Crystal & Space group & System & Method & Remark & ΔH$_f$ (E$_F$ = E$_{VBM}$ + E$_g$/2) [eV] & Stable charge state q at midgap E$_F$ [e] & Defect formation energy at the valence band maximum (q = +1) [eV] & Defect formation energy at the valence band maximum (q = 0) [eV] \\
\hline
GeSi3 & P-4m2 & Bi on Si's site, an ordered alloy, on the 2g site with 2 Si + 2 Ge neighbours at a mean 2.38 Å, with the pure elements as reservoirs & hybrid DFT (HSE06) & not checked against measurements & 1.24 & 1 & 0.78 & 1.60 \\